1. monoclinic Sr4In3 (C2/c, #15): r2SCAN bulk modulus K 25 GPa
2. LuAlO3 (Pnma): a fit to the RPA's screening (on r²SCAN's bands) screening parameter μ 1.52 Å⁻¹
3. C15 CaNi2 (Fd-3m): PBEsol, Reuss's bound at 300 K Reuss-averaged bulk modulus at 300 K (PBEsol) 99.4 GPa
4. PrSi (Pnma): LDA μs (repulsion due to spin fluctuations) 0.22
5. orthorhombic MoPd3 (Pmmn, #59): r2SCAN bulk modulus K 229 GPa
6. orthorhombic HoCoSi2 (Cmcm, #63), (100) surface plane, no spin: r2SCAN surface energy σ 1.81 J m⁻²
7. monoclinic CuIn2AsS2 (Cm, #8): r²SCAN+rVV10 formation energy from the elements -0.51 eV/atom
8. tetragonal PbCu2FeTe4 (I-42m, #121): r2SCAN formation energy from the elements -0.12 eV/atom
9. orthorhombic CdSiN2 (Pna2_1, #33), (110) surface plane: r²SCAN+rVV10 (remark: may be polar) surface energy σ 2.16 J m⁻²
10. monoclinic RbBiO2 (C2/c, #15): Boltzmann equation in r²SCAN+rVV10 Wigner coherence term as a fraction of the total lattice thermal conductivity at 300 K (r2SCAN, Boltzmann transport) 5.59 %, max/min LTC anisotropy at 300 K (DFT-r2SCAN + BTE) 2.87, lattice thermal conductivity along the least conductive direction at 300 K (BTE, r2SCAN) 1.33 W/m·K, mean relative phonon linewidth at 300 K (BTE, r2SCAN) 3.97 %, BTE-calculated mean phonon thermal conductivity κph at 300 K using the r²SCAN functional 2.49 W/m·K
11. cubic Tl2PtCl6 (Fm-3m, #225): r²SCAN+rVV10 computed E_gap 1.69 eV
12. 2H-MoS2 (P63/mmc): r²SCAN+rVV10 formation energy from the elements -0.99 eV/atom; vs experiment: formation enthalpy = -276 kJ/mol
13. rhombohedral CaGaTi(PO4)3 (R3c, #161), temperature: 300: r²SCAN+U κL along c at 300 K (r2SCAN+U, phonon BTE) 1.70 W/m·K
14. layered hexagonal MgMoN2: r2SCAN density ρ 6.34 g/cm^3, energy above the convex hull of competing phases -211 meV/atom
15. RbTlTiO3 (Cmcm): r²SCAN+rVV10 density ρ 5.71 g/cm^3, energy above the convex hull of competing phases 22 meV/atom, atomization energy per atom 5.14 eV/atom
16. tetragonal YPt7Sb2 (I4/mmm, #139): r2SCAN computed E_gap 0.00 eV
17. dysprosium gallium garnet (Dy3Ga5O12): r2SCAN bulk modulus K 180 GPa
18. orthorhombic Cd4Te3S (Pmm2, #25): HSE06 computed minimum direct band gap 1.35 eV, computed band gap in the presence of spin-orbit coupling 1.14 eV
19. orthorhombic YFe10Si2 (Immm, #71): r2SCAN shear modulus G 82 GPa, elastic modulus (E) 205 GPa
20. trigonal Hf2Ti3N4 (P-3m1, #164): the bands' velocities (r²SCAN, with PBEsol's spin-orbit correction) r²SCAN intraband plasma frequency with spin-orbit coupling correction, if any 4.03 eV
21. rhombohedral Rb12Au6O (R-3, #148), (12-32) surface plane: r²SCAN+rVV10 vacuum work function 2.19 eV
22. tetragonal LiFeP (P4/nmm, #129): r2SCAN formation energy from the elements -0.60 eV/atom
23. LiY3Te4 (I4/mmm): r²SCAN+rVV10 formation energy from the elements -1.55 eV/atom
24. SrGaTaO5 (C2/c): HSE06 formation energy from the elements -2.80 eV/atom
25. monoclinic MnCu5 (C2/m, #12): r2SCAN average volume per atom 12.0 A^3/atom
26. PbCu2CdTe2S2 (C2): r²SCAN+rVV10 shear modulus G 17 GPa, elastic modulus (E) 48 GPa
27. orthorhombic Tb2SeS2 (Pnma, #62): HSEsol average volume per atom 21.8 A^3/atom
28. Bi3ScS6 (R-3): r²SCAN+rVV10 average volume per atom 26.1 A^3/atom
29. Nb2CP MAX phase: r2SCAN electrical resistivity of a square nanowire 8 nm wide at 300 K (r2SCAN, with any SOC correction) 29.4 micro-ohm cm, Drude relaxation time at 300 K (r2SCAN, with any spin-orbit correction) 10.2 fs, Ziman resistivity ρe-ph at T = 77 K (r²SCAN plus SOC correction, if any) 1.66 micro-ohm cm, r²SCAN intraband plasma frequency with spin-orbit coupling correction, if any 5.13 eV, (1/ρ)(dρ/dT) of the phonon-limited resistivity at 300 K in r2SCAN with any SOC correction 0.424 % per K, resistivity anisotropy ρ_max/ρ_min (r2SCAN, with any spin-orbit correction) 1.17
30. tetragonal CuInTe2 (I-42d, #122), temperature: 300: Boltzmann equation in PET-MAD, on a structure that the potential relaxed and DFT didn't mean LTC at 300 K (phonon Boltzmann equation, machine-learned force field) 8.58 W/m·K, largest principal value of the lattice thermal conductivity tensor at 300 K (machine learning interatomic potential, phonon BTE) 8.72 W/m·K, smallest principal value of the MLIP-based BTE lattice thermal conductivity tensor at 300 K 8.31 W/m·K, lattice thermal conductivity anisotropy ratio κ_max/κ_min at 300 K (BTE, machine-learned potential) 1.05, mean lattice contribution to the thermal conductivity at 300 K with all elements monoisotopic (Boltzmann equation, machine-learnt potential) 8.70 W/m·K, MLIP-predicted mean relative line width of the phonon modes at 300 K from the Peierls-Boltzmann equation 1.36 %; vs experiment: thermal conductivity = 4.9 W/(m K) (chalcopyrite, 300 K)
31. La5IrS4 (I4/m), (310) surface: r2SCAN surface energy σ 0.65 J m⁻²
32. CuNi3O6 (Cmmm): r²SCAN+DMFT at 600 K, paramagnetic, with an assumed rate for phonons ρ_DMFT(600 K) 231 micro-ohm cm